First-principles data

LAK on r2SCAN geometries predicts that a Zn atom (bonded to 3 O; to 4 O without the defect; 2.74 Å from the defect) at an O vacancy holding two H (charge +2; as one H on metal and a hydroxyl; the missing O was bonded to 4 Zn; nearest metals Zn at 1.8 Å, Zn at 2.1 Å, Zn at 2.7 Å, Zn at 2.9 Å and Ga at 3.5 Å) in amorphous In-Ga-Zn oxide (In:Ga:Zn = 1:3:6) (remark: such values missed their lab check; a learned potential made the glass) has a QCC C_Q for Zn-67 of 51.4 MHz. HSE06 on r2SCAN geometries gives a Zn atom (bonded to 4 O; 3.71 Å from the defect) at an O vacancy (charge +2; the missing O was bonded to 1 In and 3 Zn; nearest metals Zn at 2.2 Å, In at 2.3 Å, Zn at 2.3 Å, Zn at 2.5 Å and Zn at 3.3 Å) in amorphous In-Zn oxide (In:Zn = 1:5) (remark: such values missed their lab check; a learned potential made the glass) a QCC C_Q for Zn-67 of 11.2 MHz. LAK on r2SCAN geometries predicts that a Zn atom (bonded to 4 O; 2.81 Å from the defect) at interstitial H (charge +1; as a hydroxyl; nearest metals Zn at 2.4 Å, Zn at 2.5 Å, Zn at 2.6 Å, Zn at 2.8 Å and Zn at 2.8 Å) in non-crystalline Ga-Zn oxide of metal composition Ga:Zn = 1:5 (remark: such values missed their lab check; a learned potential made the glass) has a QCC C_Q for Zn-67 of 11.7 MHz. LAK on r2SCAN geometries gives a Zn atom (bonded to 4 O; 3.66 Å from the defect) at an O vacancy (charge +2; the missing O was bonded to 2 Ga and 1 Zn; nearest metals Zn at 1.6 Å, Ga at 2.2 Å, Ga at 2.6 Å, Zn at 3.2 Å and Ga at 3.3 Å) in non-crystalline Ga-Zn oxide of metal composition Ga:Zn = 1:1 (remark: such values missed their lab check; a learned potential made the glass; includes a lasting rearrangement of the glass) a QCC C_Q for Zn-67 of 40.9 MHz. LAK on r2SCAN geometries gives a Zn atom (bonded to 4 O; 3.14 Å from the defect) at an O vacancy holding two H (charge 0; as two H on metals; the missing O was bonded to 4 Zn; nearest metals Zn at 1.7 Å, Zn at 2.0 Å, Zn at 2.5 Å, Zn at 3.1 Å and Zn at 3.4 Å) in non-crystalline In-Zn oxide of metal composition In:Zn = 1:3 (remark: such values missed their lab check; a learned potential made the glass; includes a lasting rearrangement of the glass) a QCC C_Q for Zn-67 of -24.6 MHz. LAK on r2SCAN geometries gives a Zn atom (bonded to 4 O; 3.30 Å from the defect) at an O vacancy (charge 0; the missing O was bonded to 2 In and 1 Ga; nearest metals In at 1.6 Å, Ga at 1.7 Å, In at 2.4 Å, Zn at 3.3 Å and In at 3.6 Å) in amorphous indium gallium zinc oxide with an atomic ratio of In:Ga:Zn = 5:1:6 (remark: such values missed their lab check; a learned potential made the glass; it may ionize in a larger cell) a QCC C_Q for Zn-67 of 31.8 MHz. r2SCAN meta-GGA predicts that a Zn atom (bonded to 4 O; 2.51 Å from the defect) at interstitial H (charge -1; as a hydroxyl; nearest metals Zn at 2.3 Å, In at 2.4 Å, Zn at 2.5 Å, Zn at 2.6 Å and In at 3.1 Å) in non-crystalline In-Zn oxide of metal composition In:Zn = 1:2 (remark: such values missed their lab check; a learned potential made the glass; it may ionize in a larger cell; metals trap two of the electrons, and in HSE06 such forms are almost never as stable as charge +1; includes a lasting rearrangement of the glass) has a QCC C_Q for Zn-67 of 14.2 MHz and a η (EFG) of 0.82. LAK on r2SCAN geometries gives a Zn atom (bonded to 4 O; 3.90 Å from the defect) at an O vacancy holding one H (charge +1; as H on metal; the missing O was bonded to 2 In and 2 Zn; nearest metals Zn at 1.8 Å, In at 2.0 Å, In at 2.5 Å, Zn at 2.7 Å and In at 3.5 Å) in amorphous indium gallium zinc oxide with an atomic ratio of In:Ga:Zn = 2:1:3 (remark: such values missed their lab check; a learned potential made the glass) a QCC C_Q for Zn-67 of -19.4 MHz. LAK on r2SCAN geometries predicts that a Zn atom (bonded to 4 O at 1.88 to 2.11 Å) in amorphous Ga-Zn oxide (Ga:Zn = 1:2) (defect-free, quenched sample 4) (remark: such values missed their lab check; a learned potential made the glass) has a QCC C_Q for Zn-67 of -25.7 MHz. HSE06 on r2SCAN geometries predicts that a Zn atom (bonded to 4 O; 3.99 Å from the defect) at interstitial H (charge -1; as a hydroxyl; nearest metals Zn at 2.5 Å, Zn at 2.5 Å, In at 2.6 Å, In at 2.9 Å and In at 3.1 Å) in non-crystalline In-Zn oxide of metal composition In:Zn = 1:1 (remark: such values missed their lab check; a learned potential made the glass; it may ionize in a larger cell; metals trap two of the electrons, and in HSE06 such forms are almost never as stable as charge +1; includes a lasting rearrangement of the glass) has a QCC C_Q for Zn-67 of 26.6 MHz. LAK on r2SCAN geometries predicts that a Zn atom (with a share of the trapped electrons; neighbours O at 1.99, 2.00 and 2.11 Å; nearest metal Ga at 2.37 Å; 1.74 Å from the defect) at an O vacancy holding one H (charge -1; as H on metal; the missing O was bonded to 2 Ga and 1 Zn; nearest metals Ga at 1.6 Å, Zn at 1.7 Å, Ga at 1.9 Å, Ga at 2.9 Å and Zn at 3.4 Å) in amorphous indium gallium zinc oxide with an atomic ratio of In:Ga:Zn = 1:3:2 (remark: such values missed their lab check; a learned potential made the glass; it may ionize in a larger cell; metals trap two of the electrons, and in HSE06 such forms are almost never as stable as charge +1) has a QCC C_Q for Zn-67 of 13.9 MHz and a η (EFG) of 0.66. r2SCAN with semicore states gives a Zn atom (bonded to 4 O at 1.95 to 2.09 Å) in non-crystalline Ga-Zn oxide of metal composition Ga:Zn = 2:1 (pristine, quenched model 5) (remark: such values missed their lab check; a learned potential made the glass) a QCC C_Q for Zn-67 of 22.5 MHz.